DFT results

crystal; symmetry; case; functional; remark; result; experiment
zinc oxide; Pbca, orthorhombic; -; HSE06; -; "cell length a 5.494 Å; b 6.452 Å; lattice constant c 5.646 Å; density 5.402 g/cm3; mean NN distance 1.946 Å; minimum atomic pair distance r_min 1.946 Å"; ZnO (wurtzite, P63mc): density = 5.7 g/cm³ (300 K)
MgHf3ZrN5; Cm; -; PBEsol; -; enthalpy of formation -1.9 eV atom⁻¹; -
Ag1 Ga2 La1; Cmcm, orthorhombic; -; HSE06; -; computed E_gap 0.0 eV; -
Au1 In4 Ni1; P4/mmm, tetragonal; -; GAM; -; DOS within ~0.4 eV of EF 0.393 states/eV per atom; -
Cd2 Cs2 Pb1 Se4; C2/m, monoclinic; -; PBEsol; -; hole eff. mass (directional harmonic avg.) 1.124 m_e; -
Sc4 Y1; I4/m, tetragonal; -; r2SCAN; -; DOS within ~0.2 eV of EF 1.862 states/eV per atom; -
Ga1 N1 Si1 Sr2; P2_1/m, monoclinic; -; PBEsol+D3(BJ); doubtful: it includes the strain energy of another functional's geometry; enthalpy of formation -0.7 eV atom⁻¹; -
Ir1 S4 Sn1; P2/m, monoclinic; -; r2SCAN+D3(BJ); -; enthalpy of formation -0.5 eV atom⁻¹; -
Zr3IrGa5; P31m; neutral Ga vacancy (12-fold site), 27-atom cell; HSE06; -; DOS within ~0.4 eV of EF 0.287 states/eV per atom; -
C5 Ti2 W1 Zr2; R3m, rhombohedral; Al at the Zr position (site 1 of 2), 1 of 8 replaced; HSE06; doubtful: the cell isn't fully relaxed; energy of substitution 3.2 eV; -
Pt3S3TeSe2; Cm; -; rVV10; -; bulk modulus K 49 GPa; -
NbMoSe4; -; neutral Nb vacancy in a sheet, 36-atom cell; optB88-vdW; doubtful; workfunction 5.3 eV; -
Ca3Cu2Zn2Sb4; P-3m1; neutral Zn-on-Sb antisite (4-fold site), 44-atom cell; AM05; -; DOS within ~0.4 eV of EF 0.179 states/eV per atom; -
Au4 Y1 Zn3; R-3m, rhombohedral; -; PET-MAD-S 1.6 (machine-learned potential); -; "modulus of rigidity (Hill average) 22.93 GPa; aggregate Young's modulus Y (VRH) 63.80 GPa; elastic stiffness coefficient c11 159.1 GPa; elastic stiffness coefficient c12 85.90 GPa; elastic stiffness coefficient c13 78.63 GPa; elastic stiffness coefficient c33 103.1 GPa"; -
Ag3 Au1 Mg1; Cmcm, orthorhombic; (001) slab, t_film = 8.1 Å; PBEsol; -; surface energy 1.2 J m⁻²; -
8H-silicon carbide; -; Cl at the C position (site 3 of 4), 3.12% Cl-doped; r2SCAN; -; "cell length a 3.098 Å; lattice constant c 20.26 Å"; -
CsCl-type VRu; -; (110) slab, t_film = 6.3 Å; HSE06; -; DOS within ~0.2 eV of EF 0.450 states/eV per atom; -
ordered BeSnP0.5As1.5; C2, monoclinic; Pb at the Sn position, 10% Pb-doped; HSE06; -; "cell length a 12.46 Å; b 5.557 Å; lattice constant c 5.556 Å; average distance from the dopant site to its 4 nearest neighbors 2.656 Å; volume change per atom 0.443 %"; -
Mo2 S5 Te1 W1; -; neutral vacancy on the S sublattice (site 5 of 5) in a sheet, pure-element reservoirs, 27-atom supercell; PBEsol; -; formation energy E_f 3.0 eV; -
Hf2Au2In; P42/mnm; (101) surface, 10.2 Å film; r2SCAN; -; surface energy 1.6 J m⁻²; -
Ti8Ir2Ga; C2/m; (110) surface, 4.1 Å film; EV93; -; DOS within ~0.2 eV of EF 1.215 states/eV per atom; -
RaBe2P2; I4/mmm; -; PBEsol; -; volume 18 Å^3/atom; -
B6 Nb1 V4; Cmmm, orthorhombic; Mo at the vanadium position (site 2 of 2), 1 of 16 replaced; PBEsol; -; energy of substitution 0.6 eV; -
Sr2CoReO6; P21/c; Cl substituting for O (site 1 of 3), 1 in 24; r2SCAN; "not the ground state; doubtful"; "total magnetization of the cell 11 Bohr magnetons; largest atomic spin magnetic moment 2.608 Bohr magnetons"; -